Simulation summary

Formula	Space group	System	Functional	Remark	Result
gas-phase reaction Sr(OtBu)2 → Sr(OH)(OtBu) + Me2C=CH2	-	-	CCSD(T)//PBE0-D3(BJ)	not checked against measurements	molar enthalpy of reaction, Δ_rH_m, at 298 K 65.3 kJ/mol
gas-phase dissociative ionization e⁻ + GeCl3(NHMe) → GeCl3⁺ + NHMe + 2 e⁻	-	-	PBE0-D3(BJ)//ωB97X-D3(BJ)	not checked against measurements	thermodynamic energy threshold E_thr at 0 K 11.68 eV
amorphous oxide with a metal composition of In:Ga:Zn = 1:3:6	-	Ga atom (bonded to 5 O; 3.89 Å from the defect) at interstitial H (charge -1; as H on metal; nearest metals Ga at 1.6 Å, Zn at 1.9 Å, Ga at 2.5 Å, Zn at 3.2 Å and Zn at 3.5 Å)	LAK on r²SCAN geometries	such values missed their lab check; a learned potential made the glass; usually not the lowest form at this charge	C_Q(⁷¹Ga) -18.1 MHz
Al(CH3)2BrCl(ads) → Al(CH3)2Cl(ads) + Br(ads) on Al3Sc(111) with mixed Al/Sc termination	-	-	harmonic transition-state theory on optB88-vdW//rev-vdW-DF2	the same calculation in rev-vdW-DF2 missed its lab check on barriers	base-10 logarithm of the forward reaction rate constant in s⁻¹ at 200 °C 11.4; base-10 logarithm of the forward reaction rate constant in s⁻¹ at 300 °C 11.6; base-10 logarithm of the forward reaction rate constant in s⁻¹ at 400 °C 11.7; common logarithm of the rate constant of the back reaction in s⁻¹ per site, at 300 °C and unit coverages 8.7
bulk solid phase of LaF3	P-3c1	etch reaction LaF3(s) + C2H6(g) → LaF2(C2H5)(g) + HF(g)	RPBE//r²SCAN+rVV10	only r2SCAN+rVV10 has a lab check's verdict	overall reaction energy per removed atom 5.17 eV
Ru(0001), with a full layer of H in fcc hollows	-	bis(ethylcyclopentadienyl)ruthenium adsorbed, 1.01 nm² cell	transition-state theory on rev-vdW-DF2//r²SCAN+rVV10	not checked against measurements; another reaction may be faster	Arrhenius parameter E_a of molecular desorption at 250 °C 0.75 eV; base-10 logarithm of the rate constant for desorption of the intact molecule in s⁻¹ at 150 °C 8.0; base-10 logarithm of the rate constant for desorption of the intact molecule in s⁻¹ at 250 °C 9.7; base-10 logarithm of the rate constant for desorption of the intact molecule in s⁻¹ at 350 °C 10.8; base-10 logarithm of the rate constant for desorption of the intact molecule in s⁻¹ at 450 °C 11.6
ClF3 on Si0.5Ge0.5(100)-(2×1):H, one H on every dimer atom	-	coverage 0.82 per nm², reacted: split into Cl (on Si) and 3 × F (on Si), 3 Cl-F bonds opened	HSE06-D3//r²SCAN+rVV10	not checked against measurements; one random arrangement of the alloy; other products may be lower	reactive adsorption energy from the gas (negative if exothermic) -9.78 eV
amorphous HfO2 with 6.7 OH per 100 Å² of surface	-	reaction MoO2Cl2 → MoO2Cl* + Cl* at a full inhibitor layer of (dimethylamino)trimethylsilane (bound by SiMe3(NMe2) + H* → SiC3H9* + C2H7N; 2.5 per nm²), less one molecule per cell,, supercell area of 1.19 nm²	HSE06-D3(BJ)//r²SCAN+rVV10	not checked against measurements; from a constrained structure, not a true saddle; one patch of a glass that a learned potential made	apparent barrier (transition state vs. separated reactants) -1.89 eV; ΔE_TS, inhibited minus uninhibited surface, each at its best site -0.05 eV
amorphous oxide with a metal composition of In:Ga:Zn = 5:1:6	-	Zn atom (bonded to 4 O; 3.19 Å from the defect) (the lower in coupling of 2 such) at an O vacancy holding two H (charge 0; as two H on metals; the missing O was bonded to 2 In and 1 Ga; nearest metals Ga at 1.8 Å, In at 2.1 Å, Zn at 3.0 Å, In at 3.2 Å and Zn at 3.4 Å)	HSE06 on r²SCAN geometries	such values missed their lab check; a learned potential made the glass; includes a lasting rearrangement of the glass	⁶⁷Zn quadrupole coupling C_Q (eQV_zz/h) -23.9 MHz
one sulfur atom on defect-free free-standing hexagonal bilayer SiO2	-	-	r²SCAN+rVV10	r2SCAN+rVV10 missed the one such barrier measured; the atom probably desorbs more easily than it passes	penetration barrier through the sheet from the landing site 0.58 eV; barrier to pass through the sheet from its deepest site 0.74 eV
F-terminated Si(100)-(2×1) (one F per dimer atom)	-	Ga atom (in C4H10Ga; bonded to 2 C, and to F of the surface) of reacted GaEt3 (split into C4H10FGa (with F from the slab, with no bond to the surface) and C2H5 (on Si)), adsorbed at an areal density of 0.85/nm²	PBEsol ΔSCF on r²SCAN+rVV10 geometries	its lab check passed, but had no case like this; its calibration, in a metal, may not carry over; other products may be lower	Ga 2p3/2 core-electron binding energy (CEBE) from the adsorbate-free substrate's vacuum level on a scale anchored to one measured line 1123.36 eV
the reaction CH3O* → HCHO* + H* on Si-terminated C49-TiSi2(021) (axes a < c < b)	-	-	harmonic transition-state theory on optB88-vdW//rev-vdW-DF2	the same calculation in rev-vdW-DF2 missed its lab check on barriers	base-10 logarithm of the forward reaction rate constant in s⁻¹ at 200 °C -4.9; base-10 logarithm of the forward reaction rate constant in s⁻¹ at 300 °C -1.9; base-10 logarithm of the forward reaction rate constant in s⁻¹ at 400 °C 0.1
gas-phase reaction HfCl3(NH2) → HfCl3 + NH2	-	-	PBE0-D3(BJ)	not checked against measurements	DH_298 (bond dissociation enthalpy) 436.0 kJ/mol; entropy change of the reaction at 298 K and 1 bar 140 J/(mol K)
O3* dissociation into O2* + O* on the Rh(111) surface at an acac coverage of 1.9 nm⁻²	-	1.57 nm² cell, acac: acetylacetonate	RPBE//rev-vdW-DF2	the layer rearranges into a higher form than its reference, and a lower one may exist; no saddle, as the path falls straight to the products; a reactant or product has no intact minimum	proposed-path E_max relative to infinitely separated product adsorbates 2.15 eV; maximum energy along the proposed reaction path, relative to the gas-phase reactant -1.88 eV
amorphous InGaZnO4	-	O vacancy (charge +1; the missing O was bonded to 1 In, 1 Ga and 2 Zn; nearest metals Ga at 1.9 Å, Zn at 2.2 Å, Zn at 2.3 Å, In at 2.5 Å and Zn at 3.3 Å)	HSE06 on r²SCAN geometries	not checked against measurements; a learned potential made the glass; it may ionize in a larger cell; this form is never the stable one in HSE06	square root of the second central moment of the full EPR spectrum due to In, Ga and H hyperfine interactions 71.8 mT; rms width of the whole ESR spectrum from In, Ga and H hyperfine coupling with the dominant nucleus omitted 29.6 mT; spin participation ratio (as a fraction of a cell of about 170 atoms) 0.040
the third intermediate in the aqueous cleavage of the Ti-O bond of Ti(OH)3-OSi(OH)3 (a cluster model of a silicate of Ti) by HF2⁻	-	3 further explicit waters, etchant at 1 mol/L, a path on which the metal first binds the new group; at this point: with the bond whole and a new group other than water on the metal	B3LYP-D4/C-PCM	-	Ti–O_LG distance (LG: leaving group) 2.665 Å
the gas-phase reaction Ru(CO)4(CNMe) → Ru(CO)3(CNMe) + CO	-	CNMe: methyl isocyanide	ωB97M(2)//PBE0-D3(BJ)	this method missed its lab check	DH_298 (bond dissociation enthalpy) 137.4 kJ/mol
the reaction HCOOH* → HCO* + OH* on Ir(111)	-	-	rev-vdW-DF2	this method missed its lab check	forward barrier E_a,fwd, referenced to the adsorbed reactant 0.39 eV; apparent activation energy relative to the gas-phase reactant -0.35 eV
RhSi	Pnma, No. 62	monocrystalline with (011) top facet, current flow in the plane of that facet and normal to [100], zero surface specularity	r²SCAN + a Boltzmann size-effect model	not checked against measurements; its bulk resistivity comes from a calculation that missed its lab check	resistivity of a 5 nm wide square wire at 295 K 110 μΩ·cm; resistivity of a 10 nm wide square wire at 295 K 84.6 μΩ·cm; resistivity of a 20 nm wide square wire at 295 K 71.8 μΩ·cm
amorphous InZnO_x (In/Zn = 2/1)	-	O atom (bonded to 3 In; 3.70 Å from the defect) at an O vacancy (charge +2; the missing O was bonded to 3 In; nearest metals In at 2.1 Å, In at 2.6 Å, In at 3.4 Å, In at 3.5 Å and In at 3.5 Å)	LAK on r²SCAN geometries	such values missed their lab check; a learned potential made the glass; the sign means little, as η is near 1	¹⁷O quadrupolar coupling constant C_Q -4.67 MHz
Sr/Zr co-substituted GaN in the layered hexagonal phase, kept flat, with cation-site fractions of 8.33% and 8.33%, respectively	-	zero stress, one Ga40Sr4Zr4N48 special quasirandom structure (SQS)	r²SCAN+rVV10	-	cell volume normalised by the number of cation sites 24.05 Å^3; c/a 1.391
PhSH adsorbed on bare RuO2(110)	-	0.85 intact molecules per nm²	r²SCAN+rVV10	the slab's magnetism is unchecked; the slab's magnetism is probably much exaggerated; at best metastable, as a reacted form is lower in r2SCAN+rVV10	substrate deformation energy E_def,sub 0.15 eV; adsorbate contribution to the deformation energy 0.07 eV; E_int between the deformed adsorbate and surface -2.50 eV; non-local dispersion part of the adsorption energy -0.66 eV
interstitial O in amorphous In-Zn oxide (In:Zn = 1:5)	-	at a site where it rests at charge 0 as a peroxide ion, with O bonded to Zn at 1.96 Å, Zn at 2.01 Å, Zn at 2.17 Å, and O bonded to Zn at 2.05 Å, In at 2.20 Å	r2SCAN	a learned potential made the glass; not checked against measurements, and a related check on crystals missed; a single hole may be bound too weakly; one site in one model; a lower form of another sort isn't counted	effective two-electron correlation energy (U_eff) -0.22 eV
amorphous InZnO_x (In/Zn = 1/1)	-	Zn atom (neighbours O at 1.92, 1.95 and 2.06 Å; H at 1.73 Å; nearest metal Zn at 2.83 Å; 1.73 Å from the defect) at an O vacancy holding one H (charge +1; as H on metal; the missing O was bonded to 3 In and 1 Zn; nearest metals Zn at 2.0 Å, In at 2.2 Å, In at 2.2 Å, In at 2.7 Å and Zn at 3.3 Å)	HSE06 ΔSCF on r²SCAN geometries	not checked against measurements; a learned potential made the glass; without the cell's charged background, about 0.2 eV higher per unit of positive charge	Zn 2p core-level binding energy shift relative to the Zn average in the defect-free film 0.32 eV
rutile GeO2	P42/mnm, No. 136	N replacing O, charge +2, spin 1/2, about C1 symmetry, nucleus: Ge with 5 O at 1.76 to 2.18 Å and 1 N at 1.86 Å, 1.86 Å from the atom with the most spin	PBEsol on HSE06 geometries	this charge is never the stable one; the sign means little, as η is near 1	⁷³Ge NQCC (eQV_zz/h) 32.4 MHz
Mo2RuB2	Pnnm	r2SCAN structure, axes c < a < b	HSE06 + Boltzmann transport with a constant mean free path	not checked against measurements	[ρ(B) − ρ(0)]/ρ(0) (orbital, B ⊥ J, mean of three axes, Bλ = 100 T nm) 3.4 %; [ρ(B) − ρ(0)]/ρ(0) (orbital, B ⊥ J, mean of three axes, Bλ = 1000 T nm) 64 %; orbital magnetoresistance with field parallel to current (average of three axes, B times mean free path = 100 T nm) 2.0 %; orbital magnetoresistance with field parallel to current (average of three axes, B times mean free path = 1000 T nm) 27 %
thermal ALD of IrAl on Al/Ir-terminated IrAl(110) from Ir(acac)3, then Al(CH3CH(CH2)CH3)3	-	doses: 10 Pa for 2 s then 100 Pa for 10 s, with 5 s purges, acac: acetylacetonate	a mean-field microkinetic model on rev-vdW-DF2 (worse than guessing on published processes)	this model missed its lab check; the model has no sink for the precursor's carbon, so any that stays limits growth; no growth of IrAl, with solid C favoured; that may be false, as this functional puts deposition too far uphill; not yet steady	net GPC (Al, 300 °C) 0.019 atoms/nm²; net GPC (Ir, 300 °C) 0.00 atoms/nm²; net GPC (Al, 400 °C) 0.00 atoms/nm²; net GPC (Ir, 400 °C) 0.00 atoms/nm²
bare Pt(111)	-	reaction SiMe3* → SiMe2* + Me* (further dissociation; following SiMe3(NMe2) → SiMe3* + NMe2*; the grafted Si is bonded to one Pt of the surface), 1.07 nm² cell	rev-vdW-DF2//r²SCAN+rVV10	not checked against measurements; its electronic state is in doubt	energy barrier measured from the start of the path 0.57 eV; reverse activation energy 0.32 eV
bulk solid phase of In2O3	Ia-3	etch reaction 1/2 In2O3(s) + 3 HCl(g) + NH3(g) → InCl3(NH3)(g) + 1.5 H2O(g)	rev-vdW-DF2//r²SCAN+rVV10	only r2SCAN+rVV10 has a lab check's verdict; the last uptake includes an O atom's return to its site	overall reaction energy per removed atom -1.54 eV
amorphous oxide with a metal composition of In:Ga:Zn = 2:1:2	-	hydroxyl's H at interstitial H (charge -1; with two electrons trapped on metals)	HSE06 on r²SCAN geometries	such values missed their lab check, which had only other elements; a learned potential made the glass; most sites may ionize in a larger cell; some sites aren't minima in HSE06; most sites include a lasting rearrangement of the glass; most sites are probably less stable than at charge +1	average absolute value of C_Q(²H) across 16 sites 0.231 MHz; ²H nuclear quadrupole coupling constant C_Q (absolute value, minimum over 16 sites) 0.160 MHz; ²H quadrupole coupling e²qQ/h (C_Q), largest magnitude among 16 sites 0.305 MHz; 1σ dispersion in the magnitude of C_Q (e²qQ/h) for ²H over 16 sites 0.050 MHz; absolute ²H quadrupole coupling constant C_Q, averaged over the 3 sites where the attached O is coordinated by 2 In and 1 Zn 0.224 MHz; absolute ²H quadrupole coupling constant C_Q, averaged over the 3 sites where the attached O is coordinated by 1 In and 1 Zn 0.238 MHz
Al(CH3)3* + RuCl2(CO)3* → Al(CH3)3Cl* + RuCl(CO)3* on RuAl(100) (Al termination)	-	-	harmonic transition-state theory on optB88-vdW//rev-vdW-DF2	the same calculation in rev-vdW-DF2 missed its lab check on barriers; no saddle, as the path falls straight to the products	log10(k_f/s⁻¹) at 200 °C, per site at unit coverages 13.0; log10(k_f/s⁻¹) at 300 °C, per site at unit coverages 12.9; log10(k_f/s⁻¹) at 400 °C, per site at unit coverages 12.7
a Si dangling bond (backed by three N) near the interface of Si3N4 on the polar faces of GaN	-	1.0 Å into the amorphous Si3N4 from interface 2, the N face, (000-1), of GaN against Si3N4, total charge 0, reaction: Si• + H2O → Si-OH + H	r2SCAN	one path at one site in one model; the released atom ends up bonded, not free; not checked against measurements	activation energy of the forward reaction 0.17 eV